At the DFT-LDA level, a sheet of Sb2Se2Te (two layers, turned 180°, Se over Sb) (remark: doubtful) shows an EA of 4.27 eV.
According to HSE06@PBE, a 2D form of In2SeS (bilayer, 180° twist, Se above a hollow site) (remark: doubtful) has an EA of 4.67 eV.
At the r²SCAN+D4 level, a 2D form of Al2SeS (bilayer, parallel stacking, Se over S) shows an EA of 4.02 eV.
According to optB88-vdW, a sheet of WSeTe (two layers, turned 180°, Te over W) (remark: doubtful) has an EA of 4.83 eV.
At the rev-vdW-DF2 level, a 2D form of PbSe (two monolayers stacked with a 180° twist, lead above lead) (remark: doubtful) shows an EA of 5.93 eV.
At the PBE+D3(BJ) level, a 2D form of BiSbSeTe2 (bilayer, one layer rotated by 180°, Te directly above Sb) (remark: doubtful) shows an EA of 4.39 eV.
According to GGA-PBE, a sheet of MoTe2 (two layers, parallel, Te over Te) has an EA of 3.75 eV.
At the DFT-LDA level, a 2D form of InGaSeTe (bilayer, one layer rotated by 180°, Te directly above In) (remark: doubtful) shows an EA of 4.73 eV.